DFT results

cubic BN (#216), Si-on-B substitution neighboring the B vacancy (SiB–VB), +1 charge state, S = 3/2, symmetry close to Cs by r2SCAN on HSE06 geometries → integrated spin density summed over all B sites -0.07 electrons, integrated spin density summed over all N sites 3.06 electrons, integrated spin density summed over all Si sites 0.00 electrons